First-principles data

PBEsol + Landauer transport gives carbon at the symmetric [1-10] tilt boundary Σ3 (112) of fcc iridium (interstitial dopant, areal concentration 1.38×10¹⁸ m⁻²) (remark: the same calculation in r2SCAN missed its lab check on pure metals' clean boundaries; may not be converged) a solute-induced increase in specific grain boundary resistance of -0.023 fΩ m², a specific resistance of 0.540 fΩ m², an electron reflection coefficient R (mean) of 52.1 % and a G/A (Landauer) of 0.9646 ×10¹⁵ S/m².